rVV10 gives Si_N in r-boron nitride (1 in 32) a net spin moment of the cell of 1 μB and a largest spin moment on one atom of 0.175 μB.
PBEsol gives Re substituting for Sn in Sr2SnO4 (P42/ncm) (1 in 4) a net spin moment of the cell of 3 μB and a largest spin moment on one atom of 1.559 μB.
LDA predicts that Cr5B2Ge (I4/mcm) has a density of states within about 0.4 eV of the Fermi level of 1.063 states/eV per atom.
rVV10 predicts that neutral Li_i in SrPb2O2Cl2 (C2/m) (28-atom cell, from the pure elements) has a formation energy of -0.55 eV.